formula; space group; system; theory; ¹³C Fermi contact term a [MHz]; ¹³C anisotropic hyperfine parameter b (A∥ = a + 2b) [MHz]; spin density integrated over the atom's Voronoi cell [electrons]
4H-SiC; P63mc; Mg on Si's site next to interstitial C, 4H polytype, charge -1, spin 1/2, on the quasi-cubic site of Si, about Cs symmetry, nucleus: C with 4 Si at 1.88 to 1.91 Å, 2.7 Å from the atom with the most spin, mean of 2 alike; PBEsol on HSE06 geometries; 54.7; 4.47; 0.050
cubic diamond (C); -; nearest-neighbor Al(C)–S(C) pair, charge 0, spin 1/2, about Cs symmetry, nucleus: C with 4 C at 1.51 to 1.55 Å, 3.92 Å from the atom with the most spin, mean of 2 alike; DD-PBE0 on HSE06 geometries; 30.2; 1.84; 0.020